Simulation summary

We ran B3LYP-D4/C-PCM with no outer waters on [MoOF6]2− in water (pentagonal-bipyramidal geometry, singlet state) and found that its shortest molybdenum–fluorine bond length is 1.970 Å, its max. Mo-F bond distance is 2.012 Å and its Mo–O_oxo distance is 1.689 Å.
We ran B3LYP-D4/C-PCM with no outer waters on the monoanion [MoOF4(H2O)]⁻ in water solution (distorted octahedral, S = 1/2) and found that its shortest molybdenum–fluorine bond length is 1.949 Å, its max. Mo-F bond distance is 1.955 Å, its Mo–O_oxo distance is 1.675 Å and its r(Mo–O_water) is 2.432 Å.